## triclinic CrTiO₃ (chromium titanium oxide) (space group P1, triclinic)
HSE results
ε_inf: 5.96
refractive index: 2.44
refractive index anisotropy (Δn): 0.146
reflectivity below the band gap: 0.175
α_el: 7.62 Å³ per formula unit